{"formula": "V2Cu3O8", "sg": "P-1, No. 2", "xc": "DFT-PBEsol", "remark": "doubtful: it relaxed to a cell whose proportions differ from the given one's by over 8%", "electronic density of states near the Fermi level (within about 0.4 eV) [states/eV per atom]": 0.319, "near-EF spin polarization [%]": -37.27, "largest on-site spin moment [Bohr magnetons]": 0.505}
{"formula": "Pt2Zr2S2Te3Se3", "sg": "Cm, No. 8", "xc": "DFT (LDA)", "electronic density of states near the Fermi level (within about 0.4 eV) [states/eV per atom]": 0.251}
{"formula": "V4W2ZrHfGe4", "sg": "I4mm, No. 107", "xc": "DFT-PBEsol", "electronic density of states near the Fermi level (within about 0.4 eV) [states/eV per atom]": 0.608, "second-order elastic constant C11 [GPa]": 406.9, "second-order elastic constant C12 [GPa]": 39.71, "second-order elastic constant C13 [GPa]": 128.8, "second-order elastic constant C33 [GPa]": 349.0, "second-order elastic constant C44 [GPa]": 95.76}
{"formula": "Y8Si5C", "sg": "I-4", "case": "+2.4% biaxial strain in the (001) plane", "xc": "HSEsol", "electronic density of states near the Fermi level (within about 0.4 eV) [states/eV per atom]": 0.272, "strain energy per atom [meV/atom]": 14.98, "half-trace of the in-plane stress tensor (compression negative) [GPa]": 4.165}
{"formula": "VBi2O5", "sg": "Cmc21, No. 36", "xc": "DFT (LDA)", "electronic density of states near the Fermi level (within about 0.4 eV) [states/eV per atom]": 0.340, "near-EF spin polarization [%]": 19.68, "largest on-site spin moment [Bohr magnetons]": 0.395}
{"formula": "Ag2FePd3", "sg": "P4/mmm, No. 123", "xc": "rVV10", "electronic density of states near the Fermi level (within about 0.4 eV) [states/eV per atom]": 0.670, "near-EF spin polarization [%]": -48.33, "largest on-site spin moment [Bohr magnetons]": 3.092}
{"formula": "Al9Nb2W", "sg": "Fmmm, No. 69", "xc": "r²SCAN+SOC", "electronic density of states near the Fermi level (within about 0.4 eV) [states/eV per atom]": 0.312}
{"formula": "BiIn6Ba2Sb", "sg": "Amm2, No. 38", "xc": "DFT-PBEsol", "electronic density of states near the Fermi level (within about 0.4 eV) [states/eV per atom]": 0.464, "frequency of the highest optical mode at Γ in the computed cell [1/cm]": 150.5, "mixing energy relative to BaIn3Bi and BaIn3Sb in the I4mm structure [meV/atom]": 0.781}